HSE06 hybrid DFT run on monoclinic hafnium oxide, C on the O site (C_{O}), charge -1, spin 1/2, on the O site with 4 Hf at a mean 2.20 Å, about C1 symmetry, nucleus: O with 4 Hf at 2.13 to 2.27 Å, 2.66 Å from the atom with the most spin (remark: this charge is never the stable one) finished: ¹⁷O principal hyperfine coupling constant (smallest in magnitude) = -3.50 MHz, ¹⁷O principal hyperfine coupling constant (middle by magnitude) = -3.97 MHz, largest-magnitude principal value of the ¹⁷O hyperfine tensor = -16.7 MHz, core-polarisation term of the isotropic ¹⁷O HFCC = 3.17 MHz
HSE06 hybrid DFT run on quartz (silica) (space group P3₂21), pair made of a F interstitial defect and C on the O site (Fᵢ–C_{O}), charge 0, spin 1/2, about C1 symmetry, nucleus: O with 2 Si at 1.61 to 1.62 Å, 2.74 Å from the atom with the most spin finished: ¹⁷O principal hyperfine coupling constant (smallest in magnitude) = -7.07 MHz, ¹⁷O principal hyperfine coupling constant (middle by magnitude) = -7.15 MHz, largest-magnitude principal value of the ¹⁷O hyperfine tensor = -13.6 MHz, core-polarisation term of the isotropic ¹⁷O HFCC = 1.34 MHz
HSE06 hybrid DFT run on rutile titanium dioxide, pair made of a vacancy on the Ti sublattice and a vacancy on the O sublattice (V_{Ti}–V_{O}), charge -1, spin 1/2, about C1 symmetry, nucleus: O with 3 Ti at 1.93 to 2.00 Å, 2.65 Å from the atom with the most spin (remark: this charge is never the stable one) finished: ¹⁷O principal hyperfine coupling constant (smallest in magnitude) = -1.18 MHz, ¹⁷O principal hyperfine coupling constant (middle by magnitude) = -1.52 MHz, largest-magnitude principal value of the ¹⁷O hyperfine tensor = -11.8 MHz, core-polarisation term of the isotropic ¹⁷O HFCC = 2.72 MHz
HSE06 hybrid DFT run on monoclinic IGZO (space group P2/m), pair made of a H interstitial defect and a F interstitial defect (Hᵢ–Fᵢ), Ga and Zn ordered in rows, charge +1, spin 1/2, about C1 symmetry, nucleus: O with 2 Ga at 1.81 to 2.07 Å and 1 Zn at 2.02 Å, 2.25 Å from the atom with the most spin (remark: a lower, rearranged state exists) finished: ¹⁷O principal hyperfine coupling constant (smallest in magnitude) = 18.2 MHz, ¹⁷O principal hyperfine coupling constant (middle by magnitude) = 18.4 MHz, largest-magnitude principal value of the ¹⁷O hyperfine tensor = -164 MHz, core-polarisation term of the isotropic ¹⁷O HFCC = 52.4 MHz
HSE06 hybrid DFT run on alpha-alumina (space group R-3c), Fe interstitial defect (Feᵢ), charge +3, spin 1/2, about Ci symmetry, nucleus: O with 1 Fe at 1.88 Å and 4 Al at 1.91 to 2.15 Å, 1.88 Å from the atom with the most spin, mean of 2 alike finished: ¹⁷O principal hyperfine coupling constant (smallest in magnitude) = 1.37 MHz, ¹⁷O principal hyperfine coupling constant (middle by magnitude) = -6.56 MHz, largest-magnitude principal value of the ¹⁷O hyperfine tensor = 7.02 MHz, core-polarisation term of the isotropic ¹⁷O HFCC = -0.28 MHz
HSE06 hybrid DFT run on wurtzite zinc oxide, N interstitial defect (Nᵢ), charge +1, spin 1, about Cs symmetry, nucleus: O with 4 Zn at 1.91 to 1.99 Å, 3.75 Å from the atom with the most spin, mean of 2 alike finished: ¹⁷O principal hyperfine coupling constant (smallest in magnitude) = -1.17 MHz, ¹⁷O principal hyperfine coupling constant (middle by magnitude) = -1.26 MHz, largest-magnitude principal value of the ¹⁷O hyperfine tensor = -3.33 MHz, core-polarisation term of the isotropic ¹⁷O HFCC = 0.41 MHz
HSE06 hybrid DFT run on quartz-type germanium dioxide, vacancy on the Ge sublattice (V_{Ge}), charge -3, spin 1/2, about C1 symmetry, nucleus: O with 1 Ge at 1.77 Å, with the most spin (remark: this charge is never the stable one) finished: ¹⁷O principal hyperfine coupling constant (smallest in magnitude) = 102 MHz, ¹⁷O principal hyperfine coupling constant (middle by magnitude) = 106 MHz, largest-magnitude principal value of the ¹⁷O hyperfine tensor = -311 MHz, core-polarisation term of the isotropic ¹⁷O HFCC = 118 MHz
HSE06 hybrid DFT run on monoclinic ordered Hf₀.₅Zr₀.₅O₂ (space group Pc), Fe on the Hf site (Fe_{Hf}), polar orthorhombic phase, Hf and Zr in alternate (001) planes, charge -1, spin 5/2, about C1 symmetry, nucleus: O with 1 Hf at 2.02 Å, 1 Fe at 2.07 Å and 1 Zr at 2.12 Å, 2.07 Å from the atom with the most spin finished: ¹⁷O principal hyperfine coupling constant (smallest in magnitude) = -7.74 MHz, ¹⁷O principal hyperfine coupling constant (middle by magnitude) = -8.98 MHz, largest-magnitude principal value of the ¹⁷O hyperfine tensor = -16.6 MHz, core-polarisation term of the isotropic ¹⁷O HFCC = 2.61 MHz